DFT results

r2SCAN meta-GGA predicts that Ag₂BC₂ in I4/mmm has a lowest zone-center optical phonon frequency (negative if imaginary) of 39.07 1/cm. r2SCAN meta-GGA gives Mg3Cd4S5Se2 in R3m a lowest zone-center optical phonon frequency (negative if imaginary) of 24.32 1/cm, a Tr(κ_L)/3 at 300 K of 7.874 W/mK, a κ_L perpendicular to c at 300 K of 9.542 W/mK, a lattice thermal conductivity parallel to c (300 K) of 4.538 W/mK and a lattice thermal conductivity (κ_xx + κ_yy + κ_zz)/3 at 300 K with one isotope per element of 8.172 W/mK. GGA-PBEsol gives NbCoSi in F-43m a lowest zone-center optical phonon frequency (negative if imaginary) of 293.2 1/cm, a Tr(κ_L)/3 at 300 K of 40.38 W/mK and a lattice thermal conductivity (κ_xx + κ_yy + κ_zz)/3 at 300 K with one isotope per element of 40.65 W/mK. r2SCAN meta-GGA gives PPbSr in P4/nmm a lowest zone-center optical phonon frequency (negative if imaginary) of 40.60 1/cm. r2SCAN meta-GGA gives Cd₃Te₄Zn in Amm2 (+1.5% strain applied along the [100] axis) a lowest zone-center optical phonon frequency (negative if imaginary) of 29.96 1/cm. HSE12+SOC predicts that Cs₂ZrCl₆ (caesium zirconium chloride) in P3̄m1 has a lowest zone-center optical phonon frequency (negative if imaginary) of 35.18 1/cm. PET-OMAD-S (machine-learned potential) predicts that Be₂Hg₂SSe₃ in P3m1 (in the Cd₂Be₂SSe₃ lattice) has a lowest zone-center optical phonon frequency (negative if imaginary) of 10.81 1/cm. r2SCAN meta-GGA predicts that As₃Ga₄InP₂ in R3m (biaxial ε_∥ = +2.4%, (0001) plane) has a lowest zone-center optical phonon frequency (negative if imaginary) of 43.93 1/cm. r2SCAN meta-GGA predicts that Ni₂Si₂V in I4/mmm (remark: doubtful) has a lowest zone-center optical phonon frequency (negative if imaginary) of 162.8 1/cm. GGA-PBEsol predicts that LaScCu2O4 in P-3m1 has a lowest zone-center optical phonon frequency (negative if imaginary) of 35.68 1/cm, a ⟨ε_∞⟩ of 5.656, a mean long-wavelength refractive index of 2.378 and a n_e − n_o of -0.117. GGA-PBEsol gives Cs2K3NaH4Cl2 in C2 a lowest zone-center optical phonon frequency (negative if imaginary) of 38.48 1/cm, a ⟨ε_∞⟩ of 2.530 and a mean long-wavelength refractive index of 1.591. MACE-MPA-0 (machine-learned potential) predicts that CoLi₂O₂S₂Sr₂ in I4/mmm (-0.75% strain applied along the [001] axis) (remark: doubtful: it relaxed to a cell whose proportions differ from the given one's by over 8%) has a lowest zone-center optical phonon frequency (negative if imaginary) of 78.92 1/cm. GGA-PBEsol gives AgSbTe₂ (silver antimony ditelluride) in Pnma a lowest zone-center optical phonon frequency (negative if imaginary) of 10.75 1/cm. GGA-PBEsol predicts that BeGeN₂ in I4̄2d has a lowest zone-center optical phonon frequency (negative if imaginary) of 256.0 1/cm, a ⟨ε_∞⟩ of 5.319, a Tr(κ_L)/3 at 300 K of 75.26 W/mK, a κ_L perpendicular to c at 300 K of 71.39 W/mK, a lattice thermal conductivity parallel to c (300 K) of 82.98 W/mK and a lattice thermal conductivity (κ_xx + κ_yy + κ_zz)/3 at 300 K with one isotope per element of 92.85 W/mK. GGA-PBEsol gives CdCs₂HgSb₂ in P6̄m2 a lowest zone-center optical phonon frequency (negative if imaginary) of 27.91 1/cm. GGA-PBEsol gives BCo₂NiY in P4/mmm (in the YRh₂NiB lattice) a lowest zone-center optical phonon frequency (negative if imaginary) of 36.90 1/cm. SevenNet-0 (machine-learned potential) gives Ag₂Se₂Sr in P3̄m1 a lowest zone-center optical phonon frequency (negative if imaginary) of 48.57 1/cm. optPBE-vdW gives AsIn₆NP₄ in P3m1 (at 1 GPa) a lowest zone-center optical phonon frequency (negative if imaginary) of 31.47 1/cm. GGA-PBEsol predicts that MgCN₂ (magnesium carbodiimide) in R3̄m (biaxial ε_∥ = +1%, (0001) plane) has a lowest zone-center optical phonon frequency (negative if imaginary) of 252.2 1/cm, a ⟨ε_∞⟩ of 3.371, a mean long-wavelength refractive index of 1.836 and a n_e − n_o of 0.547. r2SCAN meta-GGA gives Cu3Au-type CdPt₃ (biaxial ε_∥ = +1.6%, (001) plane) a lowest zone-center optical phonon frequency (negative if imaginary) of 99.05 1/cm. SevenNet-0 (machine-learned potential) gives Ba5Te3SSe in Cm a lowest zone-center optical phonon frequency (negative if imaginary) of 35.96 1/cm. r2SCAN meta-GGA predicts that In₂Pt in Fm3̄m (biaxial ε_∥ = -1.2%, (111) plane) has a lowest zone-center optical phonon frequency (negative if imaginary) of 135.8 1/cm. PET-OMat-S (machine-learned potential) gives CaLuSeTe in R3m a lowest zone-center optical phonon frequency (negative if imaginary) of 110.0 1/cm. r2SCAN meta-GGA predicts that Ga₂Te₅ (digallium pentatelluride) in I4/m (+2.4% strain applied along the [001] axis) has a lowest zone-center optical phonon frequency (negative if imaginary) of 64.91 1/cm, a ⟨ε_∞⟩ of 12.03 and a mean long-wavelength refractive index of 3.468.